Sn3Cu2PbS8 (space group R-3m, No. 166) by r²SCAN => volume 25 Å³/atom
2H-SnS2 (space group P-3m1, No. 164) by HSE06+D3 => volume 22 Å³/atom
NaK3O (space group Pm-3m, No. 221) by r2SCAN+rVV10 => volume 34 Å³/atom
GaFrSi2O6 (space group C2221, No. 20) by r²SCAN => volume 17 Å³/atom
ordered K0.5Na0.5AlO2 (space group I-4, No. 82) by r²SCAN => volume 13 Å³/atom
RaHCl (space group P4/nmm, No. 129) by r²SCAN => volume 26 Å³/atom
Ra2CuCd (space group R3m) by r²SCAN => volume 44 Å³/atom
LaCs3F6 (space group R-3, No. 148) by r²SCAN => volume 26 Å³/atom